Simulation summary

compound  symmetry  case  functional  remark  result  observed
tetragonal Cu2La2CaO6  I4/mmm  -  DFT (PBEsol)  -  mean atomic volume 12.5 Å3/atom  -
tetragonal lanthanum orthovanadate  I41/amd  Ru_V, 1 in 6  r2SCAN meta-GGA  -  M_tot per cell 1 μB; largest on-site spin moment 0.652 μB  -
InGaP2  P3m1  -  HSE06@PBE  -  calculated E_gap 1.35 eV  Ga0.5In0.5P (alloy, F-43m): band gap 1.9 eV (298 K, direct, random alloy (disordered Ga/In))
monoclinic W2AgErO8  C2/m  -  TASK  -  largest on-site spin moment 2.897 μB  -
(10-10)-oriented rhombohedral InAu3Mg4 surface  R-3m  4.1 Å film  HISS  -  N(E) within ~0.2 eV of EF 0.382 states/eV per atom  -
tetragonal ordered PbSe0.8Te0.2  I4/mmm  -  HSE06 hybrid DFT  -  calculated width of the largest electronic gap close to EF 0.733 eV; calculated energy gap between occupied and unoccupied states 0.733 eV  -
orthorhombic Pt3Mg  Cmmm  Cd_Mg, 1 in 8  r2SCAN+rVV10  -  substitutional energy 1.17 eV  -
rhombohedral InTlYRbI6  R3  -  MS-PBEl  doubtful  electron band mass 2.16 m_0  -